DFT results

crystal & system & theory & remark & result \\
\hline
gas-phase reaction cyclo[CHCHCHCHCHCHCHCH] → cyclo[CCHCHCCHCHCHCH] + H2 & - & optB88-vdW//PBE0-D3(BJ) & not checked against measurements & reaction enthalpy at 298 K 247.7 kJ/mol \\
the gas-phase protolysis SiHCl3 + CH3CH(CH3)OH → SiHCl2OCH(CH3)2 + HCl & - & CCSD(T)//ωB97X-D3(BJ) & - & reaction enthalpy at 298 K -32.4 kJ/mol \\
gas-phase reaction MoO2I → MoO2 + I & - & optB88-vdW//PBE0-D3(BJ) & not checked against measurements & reaction enthalpy at 298 K 314.5 kJ/mol \\
the gas-phase reaction Si(CH3)3(NHSi(CH3)3) + SiH3OH → Si(CH3)3(OSiH3) + Si(CH3)3(NH2) & second reactant: a molecular model of a lone silanol, in its smallest model; surface modeled: silica & ωB97M-V//ωB97X-D3(BJ) & not checked against measurements & reaction enthalpy at 298 K -52.7 kJ/mol; Gibbs energy of reaction at 100 °C and 1 bar -63.6 kJ/mol; Gibbs energy of reaction at 200 °C and 1 bar -66.3 kJ/mol; Gibbs energy of reaction at 300 °C and 1 bar -68.9 kJ/mol; Gibbs energy of reaction at 400 °C and 1 bar -71.4 kJ/mol \\
the gas-phase reaction CH3C(CH2)NCCH2 → CH3CCH2 + CH2CN & - & r2SCAN-D4//PBE0-D3(BJ) & not checked against measurements & reaction enthalpy at 298 K 257.2 kJ/mol \\
the gas-phase reaction Al(CH2CHCH2)(CH3)2 → Al(CH2CHCH)(CH3) + CH4 & - & optB88-vdW//PBE0-D3(BJ) & not checked against measurements & reaction enthalpy at 298 K 89.5 kJ/mol \\
the gas-phase reaction Ta(OMe)5 + NH3 → Ta(NH2)(OMe)4 + MeOH & - & CCSD(T)//PBE0-D3(BJ) & not checked against measurements & reaction enthalpy at 298 K 48.6 kJ/mol \\
gas-phase reaction In(NEtMe)3 + H2O → In(NEtMe)2(OH) + HNEtMe & - & PBE0-D3(BJ) & not checked against measurements & reaction enthalpy at 298 K -23.1 kJ/mol; reaction entropy at 298 K and 1 bar 40 J/(mol K) \\